DFT results

formula; case; theory; remark; result
m-HfO2 (011) slab in vacuum (P21/c, 8 cation layers); bare; r2SCAN+rVV10; not checked against measurements; "mean QTAIM charge of the cations in cation plane 1 from the surface (top and bottom averaged) 2.58 e; mean QTAIM charge of the cations in cation plane 2 from the surface (top and bottom averaged) 2.64 e; mean QTAIM charge of the cations in cation plane 3 from the surface (top and bottom averaged) 2.65 e; mean QTAIM charge of the cations in cation plane 4 from the surface (top and bottom averaged) 2.65 e"
free-standing (100) slab of antipolar orthorhombic (Pbca) ZrO2 with 6 cation layers; indexed on a 10.1 × 5.3 × 5.1 Å cell, at -3% biaxial strain, bare; r2SCAN+rVV10; not checked against measurements; "mean QTAIM charge of the cations in cation plane 1 from the surface (top and bottom averaged) 2.60 e; mean QTAIM charge of the cations in cation plane 2 from the surface (top and bottom averaged) 2.66 e; mean QTAIM charge of the cations in cation plane 3 from the surface (top and bottom averaged) 2.68 e"